Simulation summary

formula	system	method	remark	ΔE_seg for the preferred segregation site, vs an interstitial site in bulk TiSi2 (<0 = bound) [eV]
C54 TiSi2(001)/N-terminated TiN(111) coincidence interface containing interstitial B	one solute atom per 1.38 nm², matched at 7:19 surface cells, rotated by 4.2°, TiN strained by -3.1% and -3.6%, with a the shortest axis and c the longest	DFT (r2SCAN)	not checked against measurements; an idealized interface, with no sites tried inside the TiN	-0.77